First-principles data

Task: estimate the DFT-HSE06 result for a Na-on-Al substitution in aluminum nitride (charge -1, spin 1/2, about Cs symmetry, nucleus: Na with 4 N at 2.17 to 2.22 Å, part of the defect, 2.22 Å from the atom with the most spin) (remark: the isotropic part lacks core polarization).
Answer: isotropic part of the sodium-23 hyperfine tensor -8.44 MHz and axial component (A∥ − A_iso)/2 of the sodium-23 hyperfine tensor 12.5 MHz